{"formula": "amorphous ternary oxide containing indium and zinc in a mole ratio of 1 to 2", "case": "O atom (bonded to 3 In and 1 Zn; 3.06 Å from the defect) at two interstitial H from a split H2 (charge 0; as one H on metal and a hydroxyl; the metals nearest to either H are Zn at 1.6 Å, Zn at 2.4 Å, Zn at 2.4 Å, Zn at 2.5 Å and In at 2.6 Å)", "xc": "r2SCAN", "remark": "such values missed their lab check; a learned potential made the glass", "¹⁷O C_Q [MHz]": 2.59, "η (EFG)": 0.76}
{"formula": "amorphous indium gallium zinc oxide with an atomic ratio of In:Ga:Zn = 1:3:6", "case": "O atom (bonded to 4 Zn; 3.80 Å from the defect) at an O vacancy (charge +2; the missing O was bonded to 1 Ga and 3 Zn; nearest metals Zn at 2.0 Å, Zn at 2.1 Å, Zn at 2.1 Å, Ga at 2.5 Å and Zn at 3.2 Å)", "xc": "HSE06 on r2SCAN geometries", "remark": "such values missed their lab check; a learned potential made the glass; the sign means little, as η is near 1", "¹⁷O C_Q [MHz]": -2.12}
{"formula": "amorphous indium gallium zinc oxide with an atomic ratio of In:Ga:Zn = 2:3:1", "case": "O atom (bonded to 2 In and 2 Ga at 1.88 to 2.61 Å), quenched structure 7, no defects", "xc": "r2SCAN with semicore states", "remark": "such values missed their lab check; a learned potential made the glass", "¹⁷O C_Q [MHz]": 4.58}
{"formula": "amorphous ternary oxide containing indium and gallium in a mole ratio of 3 to 1", "case": "O atom (bonded to 4 In; 3.04 Å from the defect) at an O vacancy with one H 3.6 Å away (charge -1; as H on metal; the missing O was bonded to 3 In and 1 Ga; the metals nearest to the vacant site are Ga at 1.3 Å, In at 1.7 Å, In at 2.6 Å, In at 2.6 Å and In at 3.7 Å)", "xc": "r2SCAN", "remark": "such values missed their lab check; a learned potential made the glass; metals trap two of the electrons, and in HSE06 such forms are almost never as stable as charge +1", "¹⁷O C_Q [MHz]": 2.03, "η (EFG)": 0.61}